Simulation summary

Within r2SCAN+rVV10, an YTaO4(010)/trigonal La2O3(0001) junction is found to have a work of interfacial separation of 1.24 J m⁻², a shortest interfacial contact distance of 2.22 Å and an interfacial dipole of 0.787 eV.

In0.3125Al0.3125Ga0.375As/In0.625Al0.375As0.1875P0.8125 on In0.625Al0.375As(001) was studied in HSE06 + spin-orbit coupling, where its CBO (In0.625Al0.375As0.1875P0.8125 relative to In0.3125Al0.3125Ga0.375As) equals 0.336 eV, its VBO (In0.3125Al0.3125Ga0.375As relative to In0.625Al0.375As0.1875P0.8125) equals 0.352 eV, its calculated Eg(In0.3125Al0.3125Ga0.375As) equals 1.01 eV and its calculated Eg(In0.625Al0.375As0.1875P0.8125) equals 1.70 eV.

a Ta(110)/TaN(11-20) [P-62m] junction was studied in r2SCAN+rVV10, where its shortest interfacial contact distance equals 2.03 Å.

Within r2SCAN+rVV10, a Gd2BiO2(001)/OsSb2(010) junction is found to have a shortest interfacial contact distance of 2.94 Å and an interfacial dipole of -0.749 eV.

a ZrGe2(001)/AgAlTe2(110) junction, fit 3 was studied in r2SCAN+rVV10 (remark: this method failed a lab check: work of separation), where its work of interfacial separation equals 0.748 J m⁻².

Cu3AsS4(110) on a SnO2(100) substrate was studied in r2SCAN+rVV10 with HSE06 band edges, where its VBO (Cu3AsS4 relative to SnO2) equals 2.84 eV and its CBO (Cu3AsS4 relative to SnO2) equals 0.959 eV.

P4/mmm MnPd(110) on Pnma NiGe(101) was studied in r2SCAN+rVV10, where its work of interfacial separation equals 3.31 J m⁻², its shortest interfacial contact distance equals 2.49 Å and its contact potential difference (CPD) equals -0.322 eV.

hexagonal GaN(11-20) on an InGa3N4(010) [wurtzite (11-20)] substrate was studied in r2SCAN+rVV10 with HSE06 band edges, where its VBO (GaN relative to InGa3N4) equals -0.307 eV and its CBO (GaN relative to InGa3N4) equals 0.705 eV.

a BeS(110)/SnO2(110) junction was studied in r2SCAN+rVV10, where its work of interfacial separation equals 0.627 J m⁻², its shortest interfacial contact distance equals 1.62 Å and its interfacial dipole equals 0.321 eV.

Within DFT-r2SCAN, IrSi on top of Ge(110) is found to have an interface energy per unit area of 1.05 J m⁻².

Within r2SCAN+rVV10 with HSE06 band edges, the 2D heterostructure ZrNI/Mo0.25W0.75Se2 is found to have a CBO (ZrNI relative to Mo0.25W0.75Se2) of -0.630 eV.

Within r2SCAN+rVV10 with HSE06 band edges, ZnGa2O4(110) on a RbAu(110) substrate is found to have a VBO (ZnGa2O4 relative to RbAu) of -3.97 eV and a CBO (ZnGa2O4 relative to RbAu) of 0.264 eV.

Pd on top of InAs(100) was studied in r2SCAN with HSE06 band edges (remark: this method failed a lab check: a barrier's change between two contacts on one III–V crystal; this method failed a lab check: a barrier's change between two nitrides or other such compounds on Si or Ge), where its n-type Schottky barrier equals -0.324 eV and its p-type Schottky barrier equals 0.574 eV.

an Al(111)/MgF2(100) junction was studied in r2SCAN+rVV10 (remark: this method failed a lab check: work of separation), where its work of interfacial separation equals 0.218 J m⁻².

Fm-3m Al(100) on C2/c Y2GeO5(110) was studied in r2SCAN+rVV10 (remark: this method failed a lab check: work of separation), where its work of interfacial separation equals 1.50 J m⁻².

Within r2SCAN+rVV10, a cubic CdSe(110)/Tm2O3(110) junction is found to have a work of interfacial separation of 0.700 J m⁻², a shortest interfacial contact distance of 2.21 Å and an interfacial dipole of 1.73 eV.

trigonal Sc4In2O9 (P-3c1, No. 165) was studied in DFT-r2SCAN, where its formation energy from the elements equals -3.14 eV atom⁻¹.

Within r2SCAN+rVV10, a CuTe(001)/hexagonal CdSe(11-20) junction (remark: this method failed a lab check: work of separation) is found to have a work of interfacial separation of 0.218 J m⁻².

Within r2SCAN with HSE06 band edges, Au on top of CdSe(000-1) (remark: this method failed a lab check: a barrier's change between two contacts on one III–V crystal; this method failed a lab check: a barrier's change between two nitrides or other such compounds on Si or Ge) is found to have an n-type Schottky barrier of 0.0393 eV and a p-type Schottky barrier of 1.38 eV. As measured, Au on CdSe has a Schottky barrier for electrons of 0.49 eV (300 K, vacuum cleaved, photoresponse).

Fm-3m LaSe(100) on P21/c Ag2SiS3(001) was studied in r2SCAN+rVV10 with HSE06 band edges (remark: this method failed a lab check: a barrier's change between two metals on one substrate), where its n-type Schottky barrier equals -0.0138 eV and its p-type Schottky barrier equals 2.52 eV.

the In(101)/YOF(0001) (rhombohedral oxyfluoride structure) interface was studied in r2SCAN+rVV10 (remark: this method failed a lab check: a work of adhesion's change between two substrates), where its work of separation (WoS) equals 0.320 J m⁻², its work of adhesion (limited to the metal's work of cohesion) equals 0.319 J m⁻² and its Young's contact angle equals 112 °.

Sc on top of SiGe(100) was studied in r2SCAN with HSE06 band edges, where its n-type Schottky barrier equals 0.252 eV and its p-type Schottky barrier equals 0.782 eV.

Within r2SCAN+rVV10, Fm-3m Al(111) on P-1 Mg2V2O7(010) (remark: this method failed a lab check: work of separation) is found to have a work of interfacial separation of 1.21 J m⁻².

Within r2SCAN+rVV10, a TiN(100)/LiBr(100) junction is found to have a shortest interfacial contact distance of 2.16 Å and an interfacial dipole of -0.371 eV.